DFT results

At the transition-state theory on rev-vdW-DF2//r²SCAN+rVV10 level, the etch step (*Si)(*SiF)2SiF + H2O(g) → (*Si)(*SiF)2Si(OH) + HF(g) (H2O replacing F) on Si(110) surface with each topmost Si atom bonded to one F atom (1.25 nm² cell) (remark: r2SCAN+rVV10 missed its lab check on barriers) shows a log10 of the elementary-step rate per free surface site in s⁻¹ from the gas at p = 1 Torr and T = 25 °C of -10.1, a log10 of the elementary-step rate per free surface site in s⁻¹ from the gas at p = 1 Torr and T = 250 °C of -5.1, a log10 of the elementary-step rate per free surface site in s⁻¹ from the gas at p = 1 Torr and T = 600 °C of -2.3, a log base 10 of the per-second reaction rate constant of the adsorbed species at 25 °C of -5.5, a log base 10 of the per-second reaction rate constant of the adsorbed species at 250 °C of 1.6 and a log base 10 of the per-second reaction rate constant of the adsorbed species at 600 °C of 5.3.

At the transition-state theory on RPBE//r²SCAN+rVV10 level, the etch step (*CH2)Si(CH3)3 + H2O(g) → *CH3 + Si(CH3)3(OH)(g) (H2O breaking the last Si-C back bond) on (101) surface of α-cristobalite SiO₂ with a single-silanol density of 4.9 nm⁻² (1.63 nm² cell) (remark: r2SCAN+rVV10 missed its lab check on barriers) shows a log10 of the elementary-step rate per free surface site in s⁻¹ from the gas at p = 1 Torr and T = 25 °C of -32.7, a log10 of the elementary-step rate per free surface site in s⁻¹ from the gas at p = 1 Torr and T = 250 °C of -18.3, a log10 of the elementary-step rate per free surface site in s⁻¹ from the gas at p = 1 Torr and T = 600 °C of -10.6, a log base 10 of the per-second reaction rate constant of the adsorbed species at 25 °C of -24.9 and a log base 10 of the per-second reaction rate constant of the adsorbed species at 250 °C of -9.3.

According to transition-state theory on r²SCAN+rVV10, the etch step (*Ge)(*GeH)2GeH + HCl(g) → (*GeH)2GeHCl + *GeH (HCl breaking the Ge-Ge back bond) on Ge(110) surface with each topmost Ge atom bonded to one H atom (1.36 nm² cell) (remark: this method missed its lab check on barriers) has a log10 of the elementary-step rate per free surface site in s⁻¹ from the gas at p = 1 Torr and T = 25 °C of -27.6, a log10 of the elementary-step rate per free surface site in s⁻¹ from the gas at p = 1 Torr and T = 250 °C of -14.3, a log10 of the elementary-step rate per free surface site in s⁻¹ from the gas at p = 1 Torr and T = 600 °C of -7.1 and a log base 10 of the per-second reaction rate constant of the adsorbed species at 25 °C of -20.7.